Calculated properties

r²SCAN predicts that GaPd₆Ba₂B (space group R3̄m) has an ωp of 3.14 eV, a Fermi velocity vF (rms) of 4.15 ×10⁵ m/s, an electrical resistivity times electron MFP of 22.5 ×10⁻¹⁶ Ω m², a minimum plasma frequency of 2.74 eV, an ωp,max of 3.32 eV and a resistivity scaling figure of merit ρλ for the best axis of 20.9 ×10⁻¹⁶ Ω m².
r²SCAN predicts that Sc₆SiBi₂ (space group P6̄2m) has an ωp of 1.55 eV, a Fermi velocity vF (rms) of 1.69 ×10⁵ m/s, an electrical resistivity times electron MFP of 41.0 ×10⁻¹⁶ Ω m², a minimum plasma frequency of 1.54 eV, an ωp,max of 1.57 eV and a resistivity scaling figure of merit ρλ for the best axis of 37.2 ×10⁻¹⁶ Ω m².